Calculated properties

We ran HSE06-D3(BJ) on the band of the rock of CH3 bonded to Si (mixed with the bend of OH bonded to Si; the highest in wavenumber of 3 such; 4 modes per cell) at the reacting site after the step O-H* + SiMe3(NMe2) → O-SiMe3* + HNMe2 on α-cristobalite SiO₂(101) slab bearing 4.9 single silanols (≡Si-OH) per square nanometer of surface (1.6 nm² per periodic cell) (remark: such values missed their lab check in r2SCAN+rVV10; the product may have lower forms) and found that its harmonic freq. (intensity-weighted avg.) is 880 cm-1.